Simulation summary

## ligand substitution [Zn(H2O)6]²⁺ + C2H8N2 ⇄ [Zn(C2H8N2)(H2O)4]²⁺ + 2 H2O in aqueous medium, ligand, in any protonation state: ethylenediamine
PBE0-D3(BJ)/SMD//B3LYP-D4 with no outer waters results
remark: the same calculation in ωB97M-V/SMD missed its lab check; the method's mean absolute error on like measurements is 8.8 log units
log10 K_assoc at T = 25 °C: 12.4

## Si(100)-(2×1), with one H on each dimer atom, etch step (*Si)2(*SiH)SiF + HF(g) → (*Si)2SiF2 + *SiH2 (HF breaking the Si-Si dimer bond; doped with As; As in place of a subsurface Si, two bonds from the site), 1.18 nm² cell
rev-vdW-DF2//r2SCAN+rVV10 results
remark: not checked against measurements; a state is metallic, and so sensitive to the k-mesh; for very heavy doping, and the dopant's effect is uncertain by about 0.1 eV
E_rxn (product minus isolated reactants): -1.29 eV

## ordered Hf0.5Zr0.5O2 (Pc, no. 7), carbon–hydrogen defect pair (C(O)–H(i)), polar orthorhombic phase, Hf and Zr in alternate (001) planes, charge +3, at a 3-fold site of O, C1 symmetry, local vibrational mode: the 2nd highest of 5, a bend or wag of H across its bond to C
DFT-r2SCAN results
remark: the structure may be metastable in r2SCAN
harmonic frequency ω: 1377 cm-1
harmonic frequency with the defect's H replaced by D: 1009 cm-1
harmonic frequency with ¹³C substituted for ¹²C at the defect C atom: 1376 cm-1

## gas-phase ion-pair formation e⁻ + YCl3(NHMe2) → YCl3⁻ + HNMe2⁺ + e⁻
B2GP-PLYP-D3(BJ)//ωB97X-D3(BJ) results
remark: not checked against measurements
0 K thermochemical threshold energy: 8.44 eV

## Ge(110) with H termination away from the reaction site, reaction SiH3CH3(g) → SiH2CH3* + H* (dissociative adsorption) at two bonded surface atoms (bare Ge and bare Ge), 1.36 nm² cell
HSE06-D3(BJ)//r2SCAN+rVV10 results
remark: not checked against measurements
adsorption energy of the reactant before it reacts (negative values mean binding): -0.55 eV
energy change on going from the separated reactants to the product: -1.82 eV

## Cu2HfIn (Fm-3m)
PBEsol + Boltzmann transport with electron-phonon scattering results
remark: the same calculation in r2SCAN missed its lab check
resistivity due to electron-phonon scattering at 295 K: 12.7 micro-ohm cm
λ_mfp at 295 K, from ρλ/ρe-ph: 9.67 nm

## clean (110) facet of W, reaction MoCl5 → MoCl4* + Cl* at a full inhibitor layer of iodoethane (bound by EtI → C2H4* + I* + ½ H2; 2.7 per nm²), less one molecule per cell,, 1.48 nm² cell
r2SCAN+rVV10 results
remark: an unconfirmed saddle; the inhibitors move aside, over an unknown barrier; the reference layer relaxed to a lower form
atoms-in-molecules (AIM) charge of the reacting Mo atom at the transition state: 1.16 e
atoms-in-molecules (AIM) charge of the reacting Cl atom at the transition state: -0.59 e

## acetic acid adsorbed on clean Pt(111), coverage 0.94 per nm², intact
r2SCAN+rVV10 results
E_def(surface): 0.05 eV
adsorbate preparation energy: 0.14 eV
interaction term of the adsorption energy, with adsorbate and surface in their deformed geometries: -1.06 eV
Ec^nl contribution to E_ads: -0.31 eV

## Al (aluminum) (Fm-3m, no. 225), Mg_Al at the unstable stacking fault along the 1/6[11-2] slip path on (111)
RPBE on r2SCAN geometries results
remark: not checked against measurements
segregation energy at the site closest to the fault plane (negative = bound): -0.033 eV

## Co/Si-terminated CoSi2(110) slab with B substituted for one of its top-layer Si atoms
BEEF-vdW on rescaled rev-vdW-DF2 geometries results
remark: the same calculation in rev-vdW-DF2 missed its lab check on pure metals
formation energy of substitutional B at the Si site relative to BH3(g) − 3/2 H2(g) and Si(s): 0.24 eV
segregation energy ΔE_seg referenced to a like site 3.8 Å beneath the surface (negative values favour this site): -0.18 eV

## SeEt2 adsorbed on bare Cu(111), coverage 1.14 per nm², intact
rev-vdW-DF2 results
shortest bond length between an Se atom of the adsorbate and an Cu atom of the surface: 2.48 Å

## the reaction Ru(CH2CHCH2)2(cod)* + O* → Ru(CH2CHCH2)(cod)* + CH2CHCH2O* on Ru(0001), cod: 1,5-cyclooctadiene
optB88-vdW//rev-vdW-DF2 results
remark: the same calculation in rev-vdW-DF2 missed its lab check; only an estimate, as no saddle converged
activation energy relative to the separately adsorbed reactants: 1.45 eV

## wurtzite AlN with Sc on 16.7% of the cation sites, with the dopants filling adjacent basal planes in turn, stress-free, Al40Sc8N48 cell
DFT-PBEsol results
lattice parameter a: 3.175 Å
c-axis lattice constant: 5.056 Å

## gas-phase reaction Ti(OMe)4 + HF → TiF(OMe)3 + MeOH
PBE0-D3(BJ) results
remark: not checked against measurements; the reactants first form a complex; the barrier from the reactants' complex may be much higher
apparent enthalpy barrier of the single step at 298 K, relative to infinitely separated reactants: -29.4 kJ mol⁻¹
S(TS) − ΣS(separated reactants) at 298 K and 1 bar, one step: -159 J/(mol K)

## gas-phase dissociative electron attachment e⁻ + BH2(NHtBu) → BH2⁻ + NHtBu
CCSD(T)//ωB97X-D3(BJ) results
remark: not checked against measurements; a ground state's spin is unsure
0 K thermochemical threshold energy: 5.58 eV

## α-cristobalite SiO2(101) with 4.9 F per nm², after adsorbing 1.2 HF per nm², 1.63 nm² cell
r2SCAN+rVV10 results
remark: a rebuilt layer, which a real surface needn't reach
avg. Bader partial charge, added F on 1 Si: -0.87 e
mean F-Si bond length for added F bonded to 1 Si: 1.573 Å

## anion dissociation (SnCl3(NSi2H6)⁻ → SnCl2(NSi2H6)⁻ + Cl, gas phase)
ωB97M-V//ωB97X-D3(BJ) results
remark: not checked against measurements
energy of dissociation at 0 K: 2.00 eV

## the gas-phase protolysis Ni(tmeda)Cl2 + HCOOH → Ni(tmeda)(HCOO)Cl + HCl, tmeda: tetramethylethylenediamine
ωB97M-V//ωB97X-D3(BJ) (ωB97X-V for some structures) results
remark: this method missed its lab check on transition metals' reaction enthalpies
ΔH of reaction at 298 K: 16.4 kJ mol⁻¹
Gibbs free energy of reaction at 100 °C and 1 bar: 26.5 kJ mol⁻¹
Gibbs free energy of reaction at 200 °C and 1 bar: 29.0 kJ mol⁻¹
Gibbs free energy of reaction at 300 °C and 1 bar: 31.3 kJ mol⁻¹
Gibbs free energy of reaction at 400 °C and 1 bar: 33.5 kJ mol⁻¹

## organosilicate glass (SiCOH) with CH2 as a quarter of its bridges (modelled as Si32C16O48H32), reaction Si-O + NH3 → Si-NH2 + H-O of one molecule with one Si-O bond, at one 1.62 Å bond picked for a low transition state, with the attacked Si bonded to 4 O, and the leaving O to 2 Si at an angle of 135° to the bond
PBE0-D3(BJ) on r2SCAN+rVV10 geometries results
remark: the same calculation in r2SCAN+rVV10 missed its lab check on reaction energies; the glass is a bond-switching model
energy of reaction from the separated gas molecule and glass, negative when energetically favored: 0.31 eV

## the reaction SiH2OCH(CH2N(CH3)2)(CH3)* → SiHOCH(CH2N(CH3)2)(CH3)* + H* on Si-terminated NiSi2(111)
RPBE//rev-vdW-DF2 results
remark: not checked against measurements
ΔE_rxn (species adsorbed separately): 0.21 eV

## H-terminated Si0.5Ge0.5(100)-(2×1) (one H per dimer atom), Zr atom (bonded to 4 Cl and H) of intact adsorbed ZrCl4, coverage 0.82 per nm²
r2SCAN+rVV10 results
remark: one random arrangement of the alloy
shortest Zr–Cl bond: 2.33 Å
maximum bond distance r_max(Zr–Cl): 2.35 Å
internuclear distance of the zirconium-hydrogen bond: 2.35 Å
height z (z = 0 at the top heavy atom of the adsorbate-free surface): 3.1 Å

## α-Ti (P63/mmc), W migration by the vacancy mechanism, path: the lowest for long-range travel within one plane, on Ti's site, paired with a vacancy of Ti
DFT-PBEsol results
Em: 0.51 eV

## tetragonal (P42/nmc) HfO2 with Ba on 6.25% of the cation sites and compensating vacancies on 3.12% of the O sites, stress-free, one quasi-random Hf30Ba2O62 cell
DFT (LDA) results
remark: the same calculation in r2SCAN+rVV10 missed its lab check; the tetragonal cell is distorted, and is tetragonal only on average
ΔE relative to the polar Pca2_1 phase: -5.7 meV per formula unit

## amorphous In-Ga-O with In:Ga = 2:1, 15 O atoms (those within 4 Å of the defect) at an O vacancy holding one H (charge +1; as H on metal; the missing O was bonded to 2 In and 1 Ga; nearest metals Ga at 1.9 Å, In at 2.0 Å, In at 2.1 Å, Ga at 3.4 Å and In at 3.6 Å)
DFT-r2SCAN results
remark: not checked against measurements; a learned potential made the glass; without the cell's charged background, about 0.2 eV higher per unit of positive charge
initial-state ⟨EB(defect) − EB(no defect)⟩ for the O 1s level of the same atoms: 0.11 eV

## the gas-phase reaction Fe(CO)5 → Fe(CO)4 + CO
CCSD(T)//PBE0-D3(BJ) results
remark: a ground state's spin is unsure; the program warned about an electronic state; a large T1 diagnostic
BDE_298: 188.2 kJ mol⁻¹

## clean (110) facet of Mo, H2 adsorbed on a full inhibitor layer of diethyl sulfide (bound by Et2S → C2H5S* + C2H5*; 2.6 per nm²), 1.54 nm² cell
transition-state theory on rev-vdW-DF2//r2SCAN+rVV10 results
remark: r2SCAN+rVV10 missed its lab check on layers' densities and losses; the reference surface relaxed to a lower form
log10 of the molecular desorption rate constant in s⁻¹ at 150 °C: 12.0
log10 of the molecular desorption rate constant in s⁻¹ at 250 °C: 12.0
log10 of the molecular desorption rate constant in s⁻¹ at 350 °C: 11.9
log10 of the molecular desorption rate constant in s⁻¹ at 450 °C: 11.9

## wurtzite-type Al0.75Sc0.25N with boron substituted on 2.08% of the cation sites, stress-free, one quasi-random Al35Sc12BN48 cell, lowest unconstrained path found for polarization reversal in 48 formula units
HSE06 on r2SCAN+rVV10 geometries results
remark: not checked against measurements
transition-state energy for polarization switching, relative to the initial polar state: 65.4 meV per formula unit

## N-incorporated GeO2 on Ge(001), mean line of the regular Ge atoms inside the amorphous GeO2 in a stack
HSE06 ΔSCF results
remark: one small model of the interface; includes this model's interface dipole
Ge 2p binding energy shift relative to the average inside the Ge layer: 2.38 eV

## Si(001)-(2×1):H with non-rebonded SB steps, reaction Cl(g) + H* → HCl(g) (abstraction by a radical) at a surface Si atom at a step's edge, 4.73 nm² cell
r2SCAN+rVV10 results
remark: this method missed its lab check on barriers; a barrierless path may exist; other bonds change too
ΔETS with reactants at infinite separation as reference: -0.88 eV
ΔE‡_rev (adsorbed products): 0.48 eV

## wurtzite GaN with Gd on 25% of the cation sites, stress-free, one quasi-random Ga36Gd12N48 cell, single domain
r2SCAN+rVV10 results
remark: not checked against measurements
piezoelectric tensor component e33: 1.43 C/m²
piezoelectric tensor component e31: -0.62 C/m²
piezoelectric tensor component e15: -0.36 C/m²
thin-film piezoelectric stress constant e31,f (clamped): -1.26 C/m²

## α-aluminum oxide (R-3c, no. 167), substitutional sodium on the aluminum site (Na(Al)), in its lowest form at each charge
DD-r2SCAN results
remark: not checked against measurements
acceptor ionization energy (−1/0): 2.16 eV
rate of change with pressure of ET − EV for the (0/-1) level: -1 meV/GPa
shift per unit pressure of the (0/-1) trap depth measured from the conduction band edge, EC − ET: 51 meV/GPa

## amorphous In-Ga-Zn-O (In:Ga:Zn = 1:3:6), Zn atom (neighbours O at 1.90, 1.93 and 2.08 Å; H at 1.68 Å; nearest metal Ga at 3.05 Å; 1.68 Å from the defect) at an O vacancy holding one H (charge -1; as H on metal; the missing O was bonded to 2 Ga and 2 Zn; nearest metals Ga at 1.3 Å, Zn at 1.8 Å, Zn at 2.0 Å, Zn at 3.1 Å and Ga at 3.6 Å)
HSE06 ΔSCF on r2SCAN geometries results
remark: not checked against measurements; a learned potential made the glass; metals trap two of the electrons, and in HSE06 such forms are almost never as stable as charge +1; includes a lasting rearrangement of the glass; without the cell's charged background, about 0.2 eV higher per unit of positive charge
EB(Zn 2p) − ⟨EB(Zn 2p, defect-free film)⟩: -0.36 eV